[GGA-PBEsol] Ag4Sc (I4/m): electrical resistivity at 300 K = 8.9 μΩ·cm
[GGA-PBEsol] trigonal intermetallic CaScCu2Al2 (P-3m1): electrical resistivity at 300 K = 18.6 μΩ·cm
[r²SCAN] trigonal intermetallic PtNiCuAl3 (P3m1), +1.2% uniaxial strain along [1-100]: electrical resistivity at 300 K = 9.5 μΩ·cm
[r²SCAN] tetragonal intermetallic Ti2WPd (P4/mmm): electrical resistivity at 300 K = 17.9 μΩ·cm
[r²SCAN] trigonal calcium scandium nickel arsenide CaScNi2As2 (P-3m1), on the lattice of CaYNi2As2: electrical resistivity at 300 K = 26.2 μΩ·cm
[GGA-PBEsol] hexagonal intermetallic LuAgSn (P6_3mc), on the lattice of ScAgSn: electrical resistivity at 300 K = 18.9 μΩ·cm
[r²SCAN] Zr3N (P6322): electrical resistivity at 300 K = 55.6 μΩ·cm
[GGA-PBEsol] fluorite-type CoSi2 (Fm-3m), +2% biaxial strain in the (110) plane: electrical resistivity at 300 K = 10.6 μΩ·cm [experimental value: unstrained CoSi2 (Fm-3m): resistivity 24 μΩ cm]
[r²SCAN] tetragonal intermetallic AgCuAl2 (I4/mmm), on the lattice of AgCuZn2: electrical resistivity at 300 K = 8.8 μΩ·cm
[GGA-PBEsol] rhombohedral intermetallic Zr2AgAl3 (R-3m): electrical resistivity at 300 K = 46.4 μΩ·cm
[r²SCAN] B3N2As (P3m1), at 8 GPa: electrical resistivity at 300 K = 21.9 μΩ·cm
[r²SCAN] tetragonal intermetallic RuRh2Pt (I-4m2): electrical resistivity at 300 K = 9.0 μΩ·cm
[GGA-PBEsol] orthorhombic intermetallic TaW (Cmme): electrical resistivity at 300 K = 7.7 μΩ·cm
[r²SCAN] hexagonal scandium hafnium tin nitride ScHfSnN (P-6m2): electrical resistivity at 300 K = 22.9 μΩ·cm
[GGA-PBEsol] orthorhombic W2NbC2N (Amm2): electrical resistivity at 300 K = 17.8 μΩ·cm
[GGA-PBEsol] Sc2TiC2 (C2/c) (remark: doubtful): electrical resistivity at 300 K = 60.4 μΩ·cm